Computed values

According to r2SCAN meta-GGA, YGe3 (Cmcm, orthorhombic) has a mean formation energy of a set of vacancies of 1.55 eV.

At the r2SCAN meta-GGA level, YSi2 (Cmcm, orthorhombic) shows a mean formation energy of a set of vacancies of 0.86 eV.